Simulation summary

r2SCAN meta-GGA predicts that L10 PdAu (remark: doubtful: it includes the strain energy of another functional's geometry) has an energy of mixing from Pd and Au in the Fm-3m structure of -96.27 meV/atom.